the gas-phase reaction SiCl3(OAc) → SiCl3 + OAc was studied in PBE0-D3(BJ), where its closest Si···O distance to the leaving ligand in the undissociated reactant equals 1.649 Å, its maximum Si-O distance to the leaving ligand in the reactant equals 2.922 Å, its total Wiberg-Mayer bond order to the leaving ligand equals 0.73, its compliance-based force constant of the bond that breaks equals 406 N/m, its net Bader charge on the leaving group in the reactant equals -0.82 e and its bond snapping energy (electronic, unrelaxed fragments) equals 484 kJ/mol.